First-principles data

crystal & symmetry & case & theory & remark & result & experiment \\
\hline
Hf$_{3}$TiSe$_{8}$ & - & neutral Se$_\text{Hf}$ defect in a sheet, 36-atom cell, from the pure elements & PET-OMat-S (machine-learned potential) & - & formation energy 4.87 eV & - \\
TiGeN2O & Cc & - & MACE-MPA-0+D3(BJ) (machine-learned potential) & - & volume 15.1 Å³ per atom & - \\
BaTaSbO6 & P312 & - & HSE06@PBE & - & calculated smallest direct gap 4.516 eV & - \\
MoReS$_{2}$Te$_{2}$ & Imm2 & (110)-oriented surface, 5.0 Å film & DFT (PBEsol) & - & density of states within about 0.2 eV of the Fermi level 0.472 states/eV per atom & - \\
MgZnO$_{2}$ & R3m & under +3% of biaxial strain in the (0001) plane ({111} on the underlying cubic axes) & DFT (PBE) & - & calculated widest gap near the Fermi level 1.572 eV; calculated gap between filled and empty levels 1.572 eV & Mg0.5Zn0.5O (alloy): band gap = 4.5 eV (film, metastable solid solution) \\
HfSTe & - & Bi$_\text{Te}$ defect in a sheet, 8.33% Bi & RPBE & doubtful & work function 4.67 eV & - \\
face-centered cubic Ac & - & (110)-oriented surface, 5.9 Å film & DFT (LDA) & doubtful: it includes the strain energy of another functional's geometry & surface energy 0.84 J/m² & - \\
GeTiO$_{4}$ & P$\bar{4}$2$_{1}$m & - & DFT (LDA) & doubtful: it includes the strain energy of another functional's geometry & formation energy -2.70 eV per atom & - \\
BiSbTe$_{3}$ & P2/m & 2D form, 2 layers & PBE+D3(BJ) & - & electron effective mass 0.09 electron masses & - \\
SnGeO$_{4}$ & - & (001)-oriented film, about 8 Å thick ({101} on the underlying tetragonal axes) & DFT (PBEsol) & - & ionization energy 7.32 eV & - \\
GaAl$_{2}$As$_{2}$Sb & Cm & (010)-oriented surface, 8.4 Å film & hybrid DFT (HSE06) & - & ionization energy 5.52 eV & - \\
Ti$_{5}$VC$_{6}$ & C2/m & - & PET-OMat-S (machine-learned potential) & - & formation energy -0.81 eV per atom & - \\
W$_{2}$S$_{3}$Se & P3m1 & - & DFT (PBE) & - & calculated band gap 0.82 eV & - \\
AuCu3Sn4 & C2/m & (010) surface, 4.2 Å film & DFT (PBEsol) & - & mean distance to the nearest neighbour 2.550 Å; distance between the film's outermost nuclei 2.821 Å; shortest distance between two atoms 2.535 Å & - \\
In$_{3}$PAsSb & Imm2 & (100)-oriented surface, 6.6 Å film & DFT (PBE) & - & calculated band gap 0.26 eV & - \\
AuCa$_2$N & P2$_1$/m, #11 & carbon on the nitrogen site, 1 in 8 & DFT (PBEsol) & doubtful: the moment doesn't fit the electron count, so bands are partly filled on this k-mesh & net spin moment of the cell 0.770 μB; largest spin moment on one atom 0.336 μB & - \\
Mo3SeS5 & - & sheet & AM05 & doubtful & ionization energy 5.93 eV & - \\
rutile VO$_{2}$ & P4$_{2}$/mnm & (001)-oriented surface, 4.2 Å film & DFT (PBEsol) & - & surface energy 1.64 J/m² & - \\
marcasite-type NiAs$_{2}$ & - & (010)-oriented surface, 14.4 Å film & DFT (r2SCAN) & - & work function 4.98 eV & - \\
CsKBr$_{2}$ & P4/mmm & - & SevenNet-l3i5 (machine-learned potential) & - & volume 38.4 Å³ per atom & - \\
L10 NiCu & P4/mmm & (110)-oriented surface, 10.3 Å film & DFT (r2SCAN) & - & surface energy 2.22 J/m² & - \\
rhombohedral Bi & R-3m & (10-11) surface, 11.3 Å film & DFT (LDA) & doubtful & density of states within about 0.2 eV of the Fermi level 0.139 states/eV per atom & - \\
GeSi$_{2}$O$_{6}$ & C2 & N$_\text{O}$ defect (site 1 of 3), 4.17% N & DFT (PBE) & - & lattice constant a 8.819 Å; lattice constant b 5.015 Å; lattice constant c 5.580 Å; mean distance from the doped site to its 2 nearest neighbours 1.780 Å; change in volume per atom 0.581 % & - \\
Ca3Ag3PAs2 & P3 & neutral As vacancy (next to 3 Ag and 6 Ca), 27-atom cell & PBE+D3 & - & calculated gap between filled and empty levels 0.000 eV & - \\
Sn2PtS2Se4 & Cm & Br substituting for S (next to 2 Pt and 1 Sn), 1 in 6 & PET-MAD-S 1.6 (machine-learned potential) & doubtful: it includes the strain energy of another functional's geometry & substitution energy 0.08 eV & - \\
BPC$_{2}$ & - & (110)-oriented film, about 11 Å thick ({112} on the underlying tetragonal axes), with In for the outermost B & DFT (PBEsol) & - & mean distance to the nearest neighbour 1.695 Å; height between the outermost atoms 12.99 Å; distance from a replaced site to the nearest atom of the rest of the film 2.479 Å & - \\
TiPtSe$_{2}$Te$_{2}$ & - & Sb$_\text{Te}$ defect (next to 3 Ti) in a sheet, 1 in 8 & DFT (r2SCAN) & - & substitution energy 1.25 eV & - \\
K$_{2}$TaNbO$_{6}$ & P4/mmm & neutral V$_\text{K}$ defect, 40-atom cell & hybrid DFT (HSE06) & - & calculated widest gap near the Fermi level 3.125 eV; calculated gap between filled and empty levels 0.000 eV; largest spin moment on one atom 0.060 μB & undoped KTa0.5Nb0.5O3 (alloy): band gap = 3.6 eV \\
AgBiOTe & P4/nmm & (100)-oriented surface, 8.1 Å film & DFT (PBEsol) & - & electron affinity 3.74 eV & - \\
ZrSn3Se8 & P-3m1 & sheet, 2 layers & hybrid DFT (HSE06) & - & calculated smallest direct gap 0.992 eV & - \\
SnSiGe$_{2}$ & Imm2 & - & DFT (PBEsol) & doubtful: it includes the strain energy of another functional's geometry & formation energy 0.08 eV per atom & - \\
La$_{2}$O$_{3}$ & C2/m & N$_\text{O}$ defect (4-fold site), under -2.4% of biaxial strain in the (10-10) plane, 1 in 24 & hybrid DFT (HSE06) & - & calculated widest gap near the Fermi level 2.596 eV; calculated gap between filled and empty levels 2.082 eV; net spin moment of the cell 1 μB; largest spin moment on one atom 0.685 μB & undoped La2O3 (P-3m1): band gap = 6.0 eV (approximate) \\